rev-vdW-DF2//r²SCAN+rVV10 predicts that atomic O adsorbed on hydroxylated α-Al2O3(1-102), with 4.1 terminal OH and 4.1 bridging OH per nm² (coverage 0.82 per nm²) (remark: not checked against measurements; a bond of the surface opens) has an adsorption energy (negative if bound) of -2.85 eV and an adsorption energy (against half a free O2 molecule) of 0.23 eV.

rev-vdW-DF2 predicts that SiH3(NiPr2) adsorbed on Mo(110)-(2×1)-O with 0.5 ML O in threefold hollows (molecularly adsorbed at 0.89 per nm²) (remark: not checked against measurements; at best metastable, as a reacted form is lower in r2SCAN+rVV10) has an adsorption energy (negative if bound) of -1.04 eV.

RPBE-D3//r²SCAN+rVV10 predicts that SiH(NMe2)3 adsorbed on β-Si3N4(0001) with 6.0 F and 6.0 NH per nm² (coverage 0.67 per nm², intact) (remark: not checked against measurements) has an adsorption energy (negative if bound) of -0.62 eV.

r²SCAN+rVV10//rev-vdW-DF2 predicts that Ru(tmm)(CO)3 adsorbed on Ru(0001) precovered with 3.8 NH per nm² (1.59 nm² cell, tmm: trimethylenemethane) (remark: the same calculation in rev-vdW-DF2 missed its lab check on clean surfaces; an adsorbed state may be short-lived) has an adsorption energy (negative if bound) of -3.40 eV and a change in adsorption energy from the clean surface (positive if weaker) of 0.60 eV.